When monoclinic HfZrO (P21/c) is calculated with r²SCAN, the interband imaginary permittivity ε″ at 3 eV is 12 and the interband imaginary permittivity ε″ at 5 eV is 9.6.

We ran r²SCAN on ThNi2B2C (I4/mmm) and found that its stiffness matrix element C11 is 316 GPa, its stiffness matrix element C12 is 158 GPa, its stiffness matrix element C13 is 164 GPa, its stiffness matrix element C33 is 233 GPa, its stiffness matrix element C44 is 64.0 GPa and its stiffness matrix element C66 is 126 GPa.

We ran HSE06 on tetragonal CsKCaCl4 (I4mm) and found that its calculated smallest direct band-gap energy Eg,dir is 6.42 eV and its calculated Eg (with SOC) is 6.29 eV.

When triclinic KIn2TiBr6 (P-1) is calculated with HSE06, the calculated bandgap is 2.18 eV.